First-principles data

compound  symmetry  case  method  ΔHf (EF = E_VBM + Eg/2) [eV]
MgCd3Te4  P-43m  Nd on Cd's site, in the growth that favours it most  r2SCAN+rVV10 with HSE06 band edges  1.16
Ag2GeS3  No. 36  Ag_{i}, Δμ at the growth limit of lowest defect ΔHf  r2SCAN with HSE06 band edges  0.73